When In$_{8}$P$_{7}$As [Fmm2, No. 42] is calculated with DFT-PBEsol, the cell length a is 8.350 Å, the lattice parameter b is 16.70 Å, the c-axis lattice parameter is 11.81 Å, the ρ$_{calc}$ is 4.884 g/cm^3 and the mean NN distance is 2.549 Å.
We ran PBE0@PBE on Li7Ag2N3 [R-3m] and found that its computed smallest valence-to-conduction band gap at the same k-point is 2.894 eV.